DFT-r2SCAN gives the (21-30) surface of HfTiCu (space group P63/mmc) a surface energy of 1.91 J/m2.

DFT-PBEsol predicts that the (210) facet of IrZr (space group Pnma) has a surface energy of 1.86 J/m2.

DFT-r2SCAN gives the (10-11) surface of ThGa3 (space group P63/mmc) a surface energy of 1.08 J/m2.

r2SCAN+D4 gives the (150) facet of BiLi2AsS4 (space group P21) (remark: may be polar) a surface energy of 0.40 J/m2.

r2SCAN+rVV10 gives the (010) facet of AcPb2Br2F5 (space group C2/m) a surface energy of 0.20 J/m2.

DFT-r2SCAN predicts that the (11-20) facet of AlFe3Ta2Sb (space group R3m) (spin polarization neglected) has a surface energy of 2.51 J/m2.

DFT-r2SCAN gives the (01-13) facet of Os2Re6HfScHo2 (space group P3m1) a surface energy of 2.66 J/m2.

r2SCAN+rVV10 gives the (111) facet of CuRbTe (space group P4/nmm) (remark: perhaps lowered by a distortion) a surface energy of 0.22 J/m2.

DFT-r2SCAN predicts that the (121) facet of inverse spinel cobalt gallate (space group Imma) has a surface energy of 1.46 J/m2.

DFT-r2SCAN predicts that the (001) surface of Ca10As2S7 (space group C2/m) has a surface energy of 0.69 J/m2.

DFT-r2SCAN gives the (010) facet of CuZrSi (space group Pnma) a surface energy of 2.12 J/m2.

r2SCAN+rVV10 predicts that the (310) surface of Zr4Ni4Ge3Si (space group P-43m) (no spin) (remark: may be polar) has a surface energy of 2.59 J/m2.

DFT-r2SCAN predicts that the (22-41) facet of WNb2C3 (space group P-62m) has a surface energy of 2.60 J/m2.

DFT-r2SCAN predicts that the (010) facet of Rh3Tm2Ge5 (space group C2/c) has a surface energy of 1.25 J/m2.

DFT-r2SCAN gives the (001) facet of cesium tellurate (space group Pnma) a surface energy of 0.20 J/m2.

r2SCAN+rVV10 predicts that the (11-20) facet of w-boron nitride (space group P63mc) has a surface energy of 2.72 J/m2.